DFT results

We ran r2SCAN meta-GGA on the (20-25) surface of Gd2Ir3Zn (space group R-3m) and found that its work function is 3.59 eV.

We ran r2SCAN meta-GGA on the (10-11) face of hexagonal SrCo2Ga3Al6 (space group P6/mmm, no. 191) (NM calculation) and found that its work function is 3.69 eV.

We ran r2SCAN meta-GGA on the (312) face of orthorhombic EuDy2Ta2WN6 (space group Cmcm, no. 63) and found that its work function is 3.29 eV.

We ran r2SCAN meta-GGA on the (001) surface of LuYCo4 (space group Immm) and found that its work function is 3.03 eV.

When the (0001) face of rhombohedral Y2Al2C3 (space group R-3m, no. 166) is calculated with r2SCAN meta-GGA, the work function is 3.79 eV.

When the (01-12) face of trigonal Hf2TiC3 (space group P-3m1, no. 164) is calculated with r2SCAN meta-GGA, the work function is 4.26 eV.

We ran r2SCAN meta-GGA on the (103) face of orthorhombic SrInSn4 (space group Immm, no. 71) and found that its work function is 3.73 eV.

When the (11-28) face of hexagonal Nb3VB8 (space group P6/mmm, no. 191) is calculated with r2SCAN meta-GGA, the work function is 4.37 eV.

We ran r2SCAN+rVV10 on the (114) face of tetragonal BaAu2Ga2 (space group I4/mmm, no. 139) and found that its work function is 3.16 eV.

When the (100) face of orthorhombic Zr2Se2S (space group Fddd, no. 70) is calculated with r2SCAN meta-GGA, the work function is 3.98 eV.

We ran r2SCAN meta-GGA on the (130) surface of Ti2MoC3 (space group Immm) and found that its work function is 3.87 eV.

When the (100) face of cubic TaTc (space group Pm-3m, no. 221) is calculated with r2SCAN meta-GGA, the work function is 3.12 eV.

When the (010) face of orthorhombic TaAlSi (space group Cmcm, no. 63) is calculated with r2SCAN meta-GGA, the work function is 4.10 eV.

When the (0001) face of trigonal K3Na3MgMn12Ga4As12Te4 (space group P-3m1, no. 164) is calculated with r2SCAN meta-GGA, the work function is 1.55 eV.

When the (120) face of orthorhombic NaLi2Zr3Se4S2 (space group Fddd, no. 70) is calculated with r2SCAN meta-GGA, the work function is 3.57 eV.

When the (112) face of tetragonal Li4AgAuSb2 (space group P-4m2, no. 115) is calculated with r2SCAN meta-GGA, the work function is 3.45 eV.

When the (001) face of orthorhombic LiMgGa (space group Pnma, no. 62) is calculated with r2SCAN meta-GGA, the work function is 2.66 eV.

When the (0001) face of hexagonal Ti5Pt3 (space group P6_3/mcm, no. 193) is calculated with DFT (PBEsol), the work function is 3.92 eV.

When the (211) face of cubic Ba4Sn3SbO12 (space group Im-3m, no. 229) is calculated with DFT (PBEsol), the work function is 4.80 eV.

When the (10-10) surface of Y3InN2 (space group P63/mmc) is calculated with r2SCAN meta-GGA, the work function is 2.90 eV.

When the (100) face of orthorhombic TaReB (space group Pmma, no. 51) is calculated with r2SCAN meta-GGA, the work function is 4.73 eV.

When the (0001) face of trigonal Mn2Ru4N (space group P-3m1, no. 164) is calculated with r2SCAN meta-GGA, the work function is 5.68 eV.

We ran r2SCAN meta-GGA on the (31-3) face of monoclinic Nb19Ge5 (space group P2/m, no. 10) and found that its work function is 3.83 eV.

We ran r2SCAN meta-GGA on the (0001) face of hexagonal Ca2Rh3In (space group P6_3/mmc, no. 194) and found that its work function is 2.89 eV.